Computed values

Formula, System, Theory, Remark, Result
(2×1) Si(100) with one chlorine atom chemisorbed on each atom of the surface dimers, "etch step (*Si)2(*SiCl)SiCl + HCl(g) → (*Si)(*SiCl)SiCl2 + *SiH (HCl breaking the Si-Si back bond; biaxially strained by -2%), 1.14 nm² cell", transition-state theory on r2SCAN+rVV10, this method missed its lab check on barriers; a higher saddle may lie on the way; a lower path may exist, common logarithm of the rate in s⁻¹ per empty site for crossing the barrier from the gas at 1 Torr and 25 °C -25.2; common logarithm of the rate in s⁻¹ per empty site for crossing the barrier from the gas at 1 Torr and 250 °C -13.2; common logarithm of the rate in s⁻¹ per empty site for crossing the barrier from the gas at 1 Torr and 600 °C -6.7; common logarithm of the rate coefficient in s⁻¹ for crossing the barrier from the adsorbed state at 25 °C -19.4; common logarithm of the rate coefficient in s⁻¹ for crossing the barrier from the adsorbed state at 250 °C -6.5
amorphous SiO2 surface bearing 4.1 OH per square nanometer, "etch step (*O)SiF3 + CF4(g) → *OCF3 + SiF4(g) (CF4 breaking the last Si-O back bond; once the site has reacted with 2 HF), at the Si that starts bonded to F at 1.56, F at 1.57, F at 1.57 and O at 1.60 Å, whose 1.60 Å bond breaks, 1.45 nm² cell", transition-state theory on RPBE//r2SCAN+rVV10, "r2SCAN+rVV10 missed its lab check on barriers; one patch of a glass that a learned potential made; one site of one small amorphous model; the surface is metastable, as it has a lower form", common logarithm of the rate in s⁻¹ per empty site for crossing the barrier from the gas at 1 Torr and 25 °C -52.5; common logarithm of the rate in s⁻¹ per empty site for crossing the barrier from the gas at 1 Torr and 250 °C -29.2; common logarithm of the rate in s⁻¹ per empty site for crossing the barrier from the gas at 1 Torr and 600 °C -16.6
H-terminated Si0.5Ge0.5(100)-(2×1) surface with one H per dimer atom, "etch step (*Si)2(*SiH)GeH + HF(g) → (*Si)2GeHF + *SiH2 (HF breaking the Ge-Si dimer bond), at a site where one Ge atom starts bonded to H at 1.54, Si at 2.40, Si at 2.41, Si at 2.44 Å, 1.22 nm² cell", transition-state theory on HSE06-D3(BJ)//r2SCAN+rVV10, r2SCAN+rVV10 missed its lab check on barriers; one random arrangement of the alloy, "log10 of the pseudo-first-order rate constant in s⁻¹ per free site, from the gas at 1 Torr and 25 °C -20.9; log10 of the pseudo-first-order rate constant in s⁻¹ per free site, from the gas at 1 Torr and 250 °C -10.4; log10 of the pseudo-first-order rate constant in s⁻¹ per free site, from the gas at 1 Torr and 600 °C -4.8; log10 of the unimolecular rate constant in s⁻¹ at 25 °C, adsorbed state to transition state -13.9"